Calculated properties

compound, symmetry, system, functional, remark, result
Ba2Pd(AsO4)2, C2/m, mobile electrons, r²SCAN+SOC, -, Seebeck coefficient at room temperature and a carrier concentration of 1e+18 cm⁻³ -709 uV/K; Seebeck coefficient at room temperature and a carrier concentration of 1e+19 cm⁻³ -510 uV/K; Seebeck coefficient at room temperature and a carrier concentration of 1e+20 cm⁻³ -312 uV/K; Seebeck coefficient at room temperature and a carrier concentration of 1e+21 cm⁻³ -107 uV/K
Sr3Rh8B6, Fmmm, mobile electrons, HSE06+SOC, -, Seebeck coefficient at room temperature and a carrier concentration of 1e+18 cm⁻³ 4 uV/K; Seebeck coefficient at room temperature and a carrier concentration of 1e+19 cm⁻³ 4 uV/K; Seebeck coefficient at room temperature and a carrier concentration of 1e+20 cm⁻³ 5 uV/K; Seebeck coefficient at room temperature and a carrier concentration of 1e+21 cm⁻³ 4 uV/K
AgCd2GaS4, I-42m, p-type carriers, r²SCAN+SOC, -, Seebeck coefficient at room temperature and a carrier concentration of 1e+18 cm⁻³ 604 uV/K; Seebeck coefficient at room temperature and a carrier concentration of 1e+19 cm⁻³ 409 uV/K; Seebeck coefficient at room temperature and a carrier concentration of 1e+20 cm⁻³ 237 uV/K; Seebeck coefficient at room temperature and a carrier concentration of 1e+21 cm⁻³ 114 uV/K
Zn2InTaN4, Pmn21, mobile electrons, r²SCAN+SOC, -, Seebeck coefficient at room temperature and a carrier concentration of 1e+18 cm⁻³ -418 uV/K; Seebeck coefficient at room temperature and a carrier concentration of 1e+19 cm⁻³ -226 uV/K; Seebeck coefficient at room temperature and a carrier concentration of 1e+20 cm⁻³ -75 uV/K
K4CdAs2, R-3m, electrons, r²SCAN+SOC, "The undoped crystal's own electrons and holes change the coefficient by 10 μV/K or more up to 10¹⁸ per cm³ at 900 K, and the second set's often at heavier doping and lower temperature too. Those values hang on the gap, and on giving electrons and holes the same relaxation time. r2SCAN usually makes a gap too narrow. HSE06 gives these bands a gap of 1.28 eV", Seebeck coefficient at room temperature and a carrier concentration of 1e+18 cm⁻³ -324 uV/K; Seebeck coefficient at room temperature and a carrier concentration of 1e+19 cm⁻³ -145 uV/K; Seebeck coefficient at room temperature and a carrier concentration of 1e+20 cm⁻³ -40 uV/K
Sr2Mg3H10, C2/m, p-type carriers, HSE06+SOC, -, Seebeck coefficient at room temperature and a carrier concentration of 1e+18 cm⁻³ 582 uV/K; Seebeck coefficient at room temperature and a carrier concentration of 1e+19 cm⁻³ 385 uV/K; Seebeck coefficient at room temperature and a carrier concentration of 1e+20 cm⁻³ 200 uV/K; Seebeck coefficient at room temperature and a carrier concentration of 1e+21 cm⁻³ 63 uV/K
KMgAsO4·6H2O, Pmn21, mobile electrons, HSE06+SOC, -, Seebeck coefficient at room temperature and a carrier concentration of 1e+18 cm⁻³ -409 uV/K; Seebeck coefficient at room temperature and a carrier concentration of 1e+19 cm⁻³ -218 uV/K; Seebeck coefficient at room temperature and a carrier concentration of 1e+20 cm⁻³ -70 uV/K
YScGe2O7, C2, electrons, r²SCAN+SOC, -, Seebeck coefficient at room temperature and a carrier concentration of 1e+18 cm⁻³ -402 uV/K; Seebeck coefficient at room temperature and a carrier concentration of 1e+19 cm⁻³ -211 uV/K; Seebeck coefficient at room temperature and a carrier concentration of 1e+20 cm⁻³ -68 uV/K
tetragonal tungsten silicide, -, mobile electrons, HSE06+SOC, -, Seebeck coefficient at room temperature and a carrier concentration of 1e+18 cm⁻³ 0 uV/K; Seebeck coefficient at room temperature and a carrier concentration of 1e+19 cm⁻³ 0 uV/K; Seebeck coefficient at room temperature and a carrier concentration of 1e+20 cm⁻³ 0 uV/K; Seebeck coefficient at room temperature and a carrier concentration of 1e+21 cm⁻³ -1 uV/K
potassium hafnium fluoride, C2/c, mobile electrons, HSE06+SOC, -, Seebeck coefficient at room temperature and a carrier concentration of 1e+18 cm⁻³ -655 uV/K; Seebeck coefficient at room temperature and a carrier concentration of 1e+19 cm⁻³ -457 uV/K; Seebeck coefficient at room temperature and a carrier concentration of 1e+20 cm⁻³ -268 uV/K; Seebeck coefficient at room temperature and a carrier concentration of 1e+21 cm⁻³ -121 uV/K
Ta9VO25, I-4, electrons, HSE06+SOC, -, Seebeck coefficient at room temperature and a carrier concentration of 1e+18 cm⁻³ -602 uV/K; Seebeck coefficient at room temperature and a carrier concentration of 1e+19 cm⁻³ -404 uV/K; Seebeck coefficient at room temperature and a carrier concentration of 1e+20 cm⁻³ -203 uV/K; Seebeck coefficient at room temperature and a carrier concentration of 1e+21 cm⁻³ -33 uV/K
Cd3BeTe4, P-43m, p-type carriers, HSE06+SOC, -, Seebeck coefficient at room temperature and a carrier concentration of 1e+18 cm⁻³ 505 uV/K; Seebeck coefficient at room temperature and a carrier concentration of 1e+19 cm⁻³ 309 uV/K; Seebeck coefficient at room temperature and a carrier concentration of 1e+20 cm⁻³ 131 uV/K; Seebeck coefficient at room temperature and a carrier concentration of 1e+21 cm⁻³ 35 uV/K
Ca4Al6O12S, I-43m, mobile electrons, r²SCAN+SOC, -, Seebeck coefficient at room temperature and a carrier concentration of 1e+18 cm⁻³ -389 uV/K; Seebeck coefficient at room temperature and a carrier concentration of 1e+19 cm⁻³ -200 uV/K; Seebeck coefficient at room temperature and a carrier concentration of 1e+20 cm⁻³ -62 uV/K
Ag6Te2Se, C2/m, p-type carriers, HSE06+SOC, -, Seebeck coefficient at room temperature and a carrier concentration of 1e+18 cm⁻³ 131 uV/K; Seebeck coefficient at room temperature and a carrier concentration of 1e+19 cm⁻³ 153 uV/K; Seebeck coefficient at room temperature and a carrier concentration of 1e+20 cm⁻³ 83 uV/K; Seebeck coefficient at room temperature and a carrier concentration of 1e+21 cm⁻³ 29 uV/K
CuPt-type In0.5Ga0.5As, -, mobile electrons, HSE06+SOC, -, Seebeck coefficient at room temperature and a carrier concentration of 1e+18 cm⁻³ -122 uV/K; Seebeck coefficient at room temperature and a carrier concentration of 1e+19 cm⁻³ -41 uV/K
Na5Zr2F13, C2/m, p-type carriers, r²SCAN+SOC, "The holes are so heavy that they may hop rather than move in bands, which the calculation assumes", Seebeck coefficient at room temperature and a carrier concentration of 1e+18 cm⁻³ 789 uV/K; Seebeck coefficient at room temperature and a carrier concentration of 1e+19 cm⁻³ 591 uV/K; Seebeck coefficient at room temperature and a carrier concentration of 1e+20 cm⁻³ 392 uV/K; Seebeck coefficient at room temperature and a carrier concentration of 1e+21 cm⁻³ 191 uV/K